First-principles data

BiInCsH (space group P3m1) by PBEsol -> lowest optical phonon frequency at Γ (imaginary shown as negative) 53.26 cm⁻¹
Sn2Pb2SeTe3(010) (space group C2/m), t_film = 11.1 Å by PBEsol -> E_vac − EF 4.28 eV
Zn2Au2YMg(11-20) (space group P-3m1), t_film = 8.9 Å by r2SCAN -> E_vac − EF 4.19 eV
NiAg5Cu6Sn4 (space group Pm), neutral Sn vacancy (next to 8 Ag and 4 Cu), 32-atom cell by HSEsol -> density of states within about 0.4 eV of the Fermi energy 0.267 states/eV per atom
A15 Nb3Te, Sc atom occupying a Nb lattice site (Sc_Nb), 1-in-24 replacement by r2SCAN -> density of states within about 0.4 eV of the Fermi energy 0.483 states/eV per atom
titanium aluminide (TiAl) (space group I41/amd), (001) surface plane, t_film = 6.6 Å by MS-B86bl (remark: doubtful: it includes the strain energy of another functional's geometry) -> surface energy per unit area 1.76 J/m^2
cesium tetrachloromanganate(II) (Cs2MnCl4) (space group C2/m) by r2SCAN -> largest local spin magnetic moment μ_spin 4.501 μB [experiment: Cs2MnCl4 (α (low-temperature, K2NiF4 type), I4/mmm): ordered moment 4.9 μB (for Mn, 4.2 K, neutron diffraction)]
Zn5Se3Te2 (space group R3m), (11-20) surface, 6.2 Å film by PBEsol -> electron affinity (EA) 3.75 eV
AlGa2LaMg (space group I-4m2), neutral Mg vacancy defect (Vac_Mg), 25 atoms per supercell, pure elements as reference by OFR2 (remark: doubtful: it includes the strain energy of another functional's geometry) -> energy of formation 1.04 eV
AlGa4Ir (space group I4/mcm) by rev-vdW-DF2 (remark: doubtful: it includes the strain energy of another functional's geometry) -> enthalpy of formation -0.29 eV atom⁻¹
Al2Ga2Eu (space group I4/mmm), neutral Al vacancy defect (Vac_Al), supercell of 25 atoms by HSE06 -> density of states within about 0.4 eV of the Fermi energy 0.233 states/eV per atom, spin polarization near the Fermi level 6.68 %, total spin moment per cell 35.1 μB, largest local spin magnetic moment μ_spin 6.964 μB
delafossite AgInO2 (space group R-3m), Sb substituting for Ag, 1 in 7 by r2SCAN -> ΔE_sub 0.49 eV
AlPSe3 (space group R3) by HSE06+D3(BJ) (remark: doubtful: it includes the strain energy of another functional's geometry) -> enthalpy of formation -0.45 eV atom⁻¹
ZnMgNa4Cl4Br4 (space group Immm) by PET-OMat-S (machine-learned potential) -> enthalpy of formation -1.68 eV atom⁻¹
ZnPd4Sr2Si3 (space group P-4m2), Bi atom occupying a Si lattice site (Bi_Si) (4-fold site), 1-in-12 replacement by r2SCAN -> ΔE_sub 0.26 eV
dinickel germanide (Ni2Ge) (space group P63/mmc), Fe atom occupying a Ni lattice site (Fe_Ni) (11-fold site), 1-in-24 replacement by SevenNet-l3i5 (machine-learned potential) -> ΔE_sub 0.49 eV
Ni2SrGe (space group P63/mmc), neutral native Sr interstitial (Sr_i), supercell of 32 atoms by r2SCAN -> density of states within about 0.4 eV of the Fermi energy 0.606 states/eV per atom
AlGa2MgCa, (100)-oriented film, thickness ≈ 11 Å, Ge substituted for the outermost Al by r2SCAN -> density of states within about 0.2 eV of the Fermi energy 0.380 states/eV per atom
CuMo(110) (space group P4/mmm), t_film = 7.2 Å by LDA -> density of states within about 0.2 eV of the Fermi energy 0.844 states/eV per atom
AlSiCN (space group P3m1), vanadium atom occupying a Si lattice site, 1-in-18 replacement by HSE06 -> calculated largest Eg near the Fermi energy 1.318 eV, calculated energy separation between the highest filled and lowest empty states 1.207 eV, total spin moment per cell 1 μB, largest local spin magnetic moment μ_spin 1.001 μB
PbSn2Ti3Zr3 (space group P-62m) by PBEsol -> atomic volume 20.5 A^3/atom
Al2CuPt3 (space group P4/mmm) by MACE-MPA-0 (machine-learned potential) -> C44 70.18 GPa, ν_VRH 0.360, longitudinal wave velocity of the polycrystalline aggregate 4.345 km/s, transverse sound velocity vt of the polycrystalline aggregate 2.030 km/s, elastic Debye temperature θD 280.5 K
beta-aluminum titanate (space group Cmcm), Sn atom occupying an Al lattice site (Sn_Al), 1-in-12 replacement by r2SCAN+D3(BJ) -> ΔE_sub 5.80 eV
CuKCs4O2Se (space group P4/mmm) by r2SCAN -> calculated largest Eg near the Fermi energy 1.074 eV, calculated energy separation between the highest filled and lowest empty states 1.074 eV